DFT results

formula, space group, case, theory, result
V₅ScC₅, P2/m, -, r2SCAN, energy of formation -0.62 eV per atom
ReMgB₄, Pbam, -, r2SCAN, net moment 0.00 μB per atom
Hf₂ScN₃, P6₃/mmc, -, r2SCAN, density 10.53 g/cm³; cohesive energy 7.11 eV/atom; states at Fermi level 0.231 per eV per atom
Ga₃Y₁₄NaS₁₂, Cm, -, r2SCAN, net moment 0.00 μB per atom
antiperovskite Ca₃SbN, -, temperature: 300, "Boltzmann equation in PET-MAD, on a structure that the potential relaxed and DFT didn't", "mean lattice thermal conductivity at 300 K by the Boltzmann equation in a learned potential 6.56 W/(m K); lattice thermal conductivity in its best direction at 300 K by the Boltzmann equation in a learned potential 6.56 W/(m K); lattice thermal conductivity in its worst direction at 300 K by the Boltzmann equation in a learned potential 6.56 W/(m K); ratio of the best direction's lattice thermal conductivity to the worst's at 300 K by the Boltzmann equation in a learned potential 1.00; mean lattice thermal conductivity with one isotope of each element at 300 K by the Boltzmann equation in a learned potential 6.67 W/(m K); mean width of the phonons, as a share of their frequency, at 300 K by the Boltzmann equation in a learned potential 1.58 %"
NbCa₂Na₃O₆, Fddd, -, G0W0 with spin-orbit coupling, calculated band gap 6.15 eV
Bi₂Nb₂Ta₇, I4/mmm, -, r2SCAN, net moment 0.00 μB per atom
SiTe2, P42/nmc, -, HSE06+D3, calculated band gap 0.74 eV